r2SCAN run on Li4EuYbSn2 [P4/mmm] finished: modulus of rigidity = 30.4 GPa, E-modulus = 72 GPa
r2SCAN run on YbNi4In [F-43m] finished: modulus of rigidity = 66 GPa, E-modulus = 171 GPa
r2SCAN run on Mn2Be3Ge [P63/mmc] finished: modulus of rigidity = 105.9 GPa, E-modulus = 239 GPa
PBE run on SrBe2N2 [I4/mcm] finished: modulus of rigidity = 68 GPa, E-modulus = 167 GPa
r2SCAN+rVV10 run on Tl3PS3 [R3m] finished: modulus of rigidity = 9 GPa, E-modulus = 24 GPa
r2SCAN run on CuUO4 [P21/c] finished: modulus of rigidity = 46 GPa, E-modulus = 123 GPa
r2SCAN run on Mg2Os4IrSi3 [R3m] finished: modulus of rigidity = 121 GPa, E-modulus = 312 GPa
r2SCAN+rVV10 run on Hg3O2(SO4) [Cm] finished: modulus of rigidity = 13 GPa, E-modulus = 36 GPa
r2SCAN+rVV10 run on Ni2CoO6 [P-31m] finished: modulus of rigidity = 51 GPa, E-modulus = 127 GPa
r2SCAN run on Li3Ga2 [R-3m] finished: modulus of rigidity = 38 GPa, E-modulus = 88 GPa
r2SCAN run on CsV2O5 [Pmmn] finished: modulus of rigidity = 24 GPa, E-modulus = 62 GPa
r2SCAN run on β1-PdZn finished: modulus of rigidity = 61 GPa, E-modulus = 162 GPa
r2SCAN run on CaV2O6 [C2/m] finished: modulus of rigidity = 43 GPa, E-modulus = 105 GPa
PBE run on CaGeB3 [C2/m] finished: modulus of rigidity = 64 GPa, E-modulus = 160 GPa
r2SCAN run on TiVRh6 [Fm-3m] finished: modulus of rigidity = 157.6 GPa, E-modulus = 395 GPa
r2SCAN run on Ruddlesden–Popper Rb2La2Ti3O10 finished: modulus of rigidity = 53 GPa, E-modulus = 136 GPa
r2SCAN run on Ru2Rh3 [P-3m1] finished: modulus of rigidity = 174 GPa, E-modulus = 437 GPa
PBE run on TaPt3 [Pm-3m] finished: modulus of rigidity = 65 GPa, E-modulus = 180 GPa
r2SCAN run on Zr2RuCd [Fm-3m] finished: modulus of rigidity = 24 GPa, E-modulus = 67 GPa
r2SCAN run on TiMoB4 [P6/mmm] finished: modulus of rigidity = 223 GPa, E-modulus = 532 GPa
r2SCAN run on CaEuSi2O6 [Fm-3m] finished: modulus of rigidity = 158 GPa, E-modulus = 380 GPa
r2SCAN run on V6Ge2C [P-62m] finished: modulus of rigidity = 113 GPa, E-modulus = 284 GPa
r2SCAN run on Ba2TiWO6 [Fm-3m] finished: modulus of rigidity = 106 GPa, E-modulus = 267 GPa
r2SCAN run on NaPdPtZn3 [P6/mmm] finished: modulus of rigidity = 40 GPa, E-modulus = 103 GPa
r2SCAN run on EuAlSi [P63/mmc] finished: modulus of rigidity = 49 GPa, E-modulus = 117 GPa
r2SCAN run on PdAuGa4 [R-3m] finished: modulus of rigidity = 17 GPa, E-modulus = 48 GPa
r2SCAN+U run on Li2MnO2F [C2/m] finished: modulus of rigidity = 64 GPa, E-modulus = 158 GPa
r2SCAN run on ZrNiCu4 [F-43m] finished: modulus of rigidity = 64.5 GPa, E-modulus = 171 GPa
r2SCAN run on LuCo3B2 [P6/mmm], no spin finished: modulus of rigidity = 141 GPa, E-modulus = 352 GPa
r2SCAN+rVV10 run on Ca2Eu3Br4F6 [I4mm] finished: modulus of rigidity = 27 GPa, E-modulus = 67 GPa
r2SCAN run on full-Heusler Fe2TiGe finished: modulus of rigidity = 149 GPa, E-modulus = 369 GPa
r2SCAN run on OsIrB2 [P-6m2] finished: modulus of rigidity = 130 GPa, E-modulus = 347 GPa